Calculated properties

LAK on r2SCAN geometries predicts that gallium-doped 4H-SiC (P6_3mc) containing 1.0×10²¹ cm⁻³ of substitutional Ga_Si (2.08% of that sublattice) (periodic array of neutral dopants, site beside 4 C (hexagonal), at the undoped r2SCAN lattice, site symmetry 3m, no spin-orbit coupling) (remark: not checked against measurements; another form is close in energy, and other methods may prefer it) has a valence band maximum relative to the Fermi level in the undoped crystal with the same hole density and a uniform neutralising background of 0.165 eV.

DFT-r2SCAN predicts that the 3C polytype of SiC (F-43m) in which aluminum substitutes for 1.56% of the silicon atoms (7.6×10²⁰ dopants per cm³) (periodic array of neutral dopants, at the undoped r2SCAN lattice, no spin-orbit coupling) (remark: not checked against measurements) has a Fermi level depth below the valence band maximum (undoped host, rigid-band approximation, same hole concentration) of 0.096 eV and a DOS(EF) of the pristine host under equivalent rigid-band hole doping of 1.1e+22 per eV per cm³.

LAK on r2SCAN geometries predicts that InAs (F-43m) with 6.25% of the As atoms replaced by Si (1.1×10²¹ cm⁻³) (periodic array of neutral dopants, at the undoped r2SCAN+rVV10 lattice, no spin-orbit coupling) (remark: not checked against measurements) has a depth of the Fermi level below the VBM of 0.246 eV and a CBM position above EF of 0.855 eV.

LAK on r2SCAN geometries gives InP (F-43m) with Cd replacing 3.7% of the In atoms (7.3×10²⁰ cm⁻³) (periodic array of neutral dopants, at the undoped r2SCAN+rVV10 lattice, no spin-orbit coupling) (remark: not checked against measurements) a valence band maximum relative to the Fermi level in the undoped crystal with the same hole density and a uniform neutralising background of 0.184 eV.

HSE06 on r2SCAN geometries gives InAs (F-43m) with 6.25% of the In atoms replaced by Be (1.1×10²¹ cm⁻³) (periodic array of neutral dopants, at the undoped r2SCAN+rVV10 lattice, no spin-orbit coupling) (remark: not checked against measurements) a valence band maximum relative to the Fermi level in the undoped crystal with the same hole density and a uniform neutralising background of 0.299 eV.

TASK on r2SCAN geometries gives GaAs (F-43m) with Zn on 6.25% of the Ga sites (1.4×10²¹ cm⁻³) (periodic array of neutral dopants, at the undoped r2SCAN lattice, no spin-orbit coupling) (remark: not checked against measurements) a depth of the Fermi level below the VBM of 0.340 eV and a CBM position above EF of 1.880 eV.

DFT-r2SCAN gives heavily aluminum-doped 3C-SiC (F-43m, doping concentration 3.0×10²¹ cm⁻³, 6.25% Si-site substitution) (periodic array of neutral dopants, at the undoped r2SCAN lattice, no spin-orbit coupling) (remark: not checked against measurements) a depth of the Fermi level below the VBM of 0.214 eV and a CBM position above EF of 1.934 eV.

TASK on r2SCAN geometries gives bulk Si (Fd-3m) containing Al_Si defects at a site fraction of 0.781% (3.9×10²⁰ cm⁻³) (periodic array of neutral dopants, at the undoped r2SCAN lattice, no spin-orbit coupling) (remark: not checked against measurements) a depth of the Fermi level below the VBM of 0.179 eV and a CBM position above EF of 1.148 eV.